Within PBEsol, MgTiRhIn (F$\bar{4}$3m) is found to have an E$_{form}$ of -0.4 eV per atom.
CsSiTe$_3$ (P$\bar{1}$) was studied in r2SCAN-L, where its E$_{form}$ equals -0.5 eV per atom.
Within HSE06, ordered LiMg$_{0.5}$Zn$_{0.5}$ (Fm$\bar{3}$m) is found to have an E$_{form}$ of -0.1 eV per atom.
LiBrF$_6$ (R$\bar{3}$m) was studied in PET-MAD-S 1.6 (machine-learned potential), where its E$_{form}$ equals -1.5 eV per atom.
Within r²SCAN, In2PBi (I-42d) is found to have an E$_{form}$ of -0.2 eV per atom.
SrPt$_2$In$_2$ (I4/mmm) was studied in PET-OMat-S (machine-learned potential), where its E$_{form}$ equals -0.7 eV per atom.
Sr4Mg4SiGe3 (Pm) was studied in PET-OMAD-S (machine-learned potential), where its E$_{form}$ equals -0.5 eV per atom.
Within MACE-MPA-0 (machine-learned potential), SrTa2O6 (P4/mmm) is found to have an E$_{form}$ of -3.2 eV per atom.
Within r²SCAN, CdCo$_3$Ge$_2$ (P6/mmm) is found to have an E$_{form}$ of 0.0 eV per atom.
Within vdW-DF2, TaAgZn2 (P4mm) is found to have an E$_{form}$ of 0.1 eV per atom.
Within vdW-DF-cx, K$_2$Pt$_3$Se$_4$ (Fmmm) is found to have an E$_{form}$ of -0.6 eV per atom.
Mo6As5P (P-62m) was studied in WC, where its E$_{form}$ equals -0.4 eV per atom.
CaCdSn$_2$O$_6$ (Imm2) was studied in r2SCAN+D3(BJ), where its E$_{form}$ equals -2.1 eV per atom.
BSeF (R3m) was studied in rev-vdW-DF2, where its E$_{form}$ equals -1.3 eV per atom.
Sc$_2$Ru$_3$Ga (Cmmm) was studied in PBEsol, where its E$_{form}$ equals -0.5 eV per atom.
ordered Mg$_{0.25}$Cd$_{0.75}$S$_{0.5}$Se$_{0.5}$ (Pm) was studied in r²SCAN, where its E$_{form}$ equals -1.0 eV per atom.
Within LDA, RbKSe (F$\bar{4}$3m) is found to have an E$_{form}$ of -1.1 eV per atom.
ordered TaGe$_{0.25}$Sn$_{0.75}$ (Cmmm) was studied in HSE06, where its E$_{form}$ equals 0.2 eV per atom.
Within LDA, ordered Ga$_{0.8}$Al$_{0.2}$N (I$\bar{4}$) is found to have an E$_{form}$ of -1.0 eV per atom.
Ir$_5$Co$_3$ (P4/mmm) was studied in SevenNet-l3i5 (machine-learned potential), where its E$_{form}$ equals 0.0 eV per atom.
AgSnGaF$_6$ (P3) was studied in HSE06 (remark: doubtful: it includes the strain energy of another functional's geometry), where its E$_{form}$ equals -2.2 eV per atom.
Ag$_2$TeBr$_6$ (R$\bar{3}$) was studied in LDA, where its E$_{form}$ equals -0.6 eV per atom.
HfTaNbC$_3$ (I4mm) was studied in MS-PBEl, where its E$_{form}$ equals -0.7 eV per atom.
SnGe$_4$Si (P3m1) was studied in TPSS (remark: doubtful: it includes the strain energy of another functional's geometry), where its E$_{form}$ equals 0.1 eV per atom.
PtAgCu$_2$ (I4/mmm) was studied in rev-vdW-DF2, where its E$_{form}$ equals 0.0 eV per atom.
Within r²SCAN, ZrZn$_5$Ga (P4/mmm) is found to have an E$_{form}$ of 0.0 eV per atom.
Within revTPSS, ordered NaMg$_{0.5}$Hg$_{0.5}$F$_3$ (R3) (remark: doubtful: it includes the strain energy of another functional's geometry) is found to have an E$_{form}$ of -2.5 eV per atom.
Within r²SCAN, Cd6S5Te (P3m1) is found to have an E$_{form}$ of -0.8 eV per atom.
KCuS (P63/mmc) was studied in r²SCAN, where its E$_{form}$ equals -0.9 eV per atom.
Cd$_3$InAlS$_6$ (R3m) was studied in rVV10, where its E$_{form}$ equals -0.7 eV per atom.
Within PET-OMAD-S+D3(BJ) (machine-learned potential), K$_4$HgSb$_2$ (R$\bar{3}$m) is found to have an E$_{form}$ of -0.4 eV per atom.
OsPdAs (F$\bar{4}$3m) was studied in optB88-vdW, where its E$_{form}$ equals 0.3 eV per atom.